First-principles data

Q: What does r2SCAN give for triclinic In6N2P2SbAs (P1) (remark: without LO-TO splitting)?
A: The highest optical phonon frequency at Γ is 513 cm^-1.

Task: estimate the HSE06 result for MgPt2Al (I4/mmm) (remark: without LO-TO splitting).
Answer: highest optical phonon frequency at Γ 352 cm^-1

Task: estimate the SevenNet-l3i5 (machine-learned potential) result for RhNi2Al3 (P-3m1) (remark: without LO-TO splitting).
Answer: highest optical phonon frequency at Γ 316 cm^-1

Q: What does PET-OMAD-S (machine-learned potential) give for ZrTi2Ag (P4/mmm) (remark: without LO-TO splitting)?
A: The highest optical phonon frequency at Γ is 230 cm^-1.